Crystal	Functional	Remark	log₁₀ of the tunnelling current density Jt at the breakdown voltage [A/cm²]
10 µm of 4H-GeSi3C4, doped to 1e16 cm⁻³	Quantum ESPRESSO (PBE)	an upper limit	-20
20 µm of 4H-BAs, doped to 3.7e15 cm⁻³	Band-to-band tunnelling model with HSE06 gap and PBE momentum matrix elements	an upper limit	-20
2H-SiC drift region with a thickness of 20 µm and a doping level of 3 × 10¹⁵ cm⁻³	Band-to-band tunnelling model with HSE06 gap and PBE momentum matrix elements	an upper limit	-20
5e15 cm⁻³ doped AlGaAs2 of thickness 0.7 µm	VASP (mBJ)	an upper limit	-20
2H-Al2AsP drift region with a thickness of 20 µm and a doping level of 4 × 10¹⁵ cm⁻³	Quantum ESPRESSO (PBE)	an upper limit	-20
1e15 cm⁻³ doped Ga4AsP3 of thickness 1.5 µm	band-to-band tunnelling in the simulated diode, from HSE06-matched PBE bands	an upper limit	-20
1e15 cm⁻³ doped Ga2AsP of thickness 1.1 µm	VASP (mBJ)	an upper limit	-20
20 µm of 3C-AlN, doped to 2e15 cm⁻³	Band-to-band tunnelling model with HSE06 gap and PBE momentum matrix elements	-	-18.5
3C-SiC (thickness 10 µm, doping 4e16 cm⁻³)	VASP (mBJ)	an upper limit	-20
1e15 cm⁻³ doped GaP of thickness 1.7 µm	band-to-band tunnelling in the simulated diode, from HSE06-matched PBE bands	an upper limit	-20
C (4H polytype, thickness 6 µm, dopant density 5E+16 cm-3)	VASP (PBE)	an upper limit	-20
2H-Al2GaInN4 drift region with a thickness of 16 µm and a doping level of 2 × 10¹⁵ cm⁻³	Band-to-band tunnelling model with HSE06 gap and PBE momentum matrix elements	-	-6.96
cubic (3C) BN layer with a thickness of 9 µm and a doping density of 2 × 10¹⁵ cm⁻³	Band-to-band tunnelling model with HSE06 gap and PBE momentum matrix elements	an upper limit	-20
1e15 cm⁻³ doped AlP of thickness 1 µm	VASP (PBE)	an upper limit	-20
5 µm of 2H-AlGaN2, doped to 2.3e16 cm⁻³	Band-to-band tunnelling model with HSE06 gap and PBE momentum matrix elements	-	-13.6
1e15 cm⁻³ doped GeSi of thickness 1.5 µm	VASP (PBE)	an upper limit	-20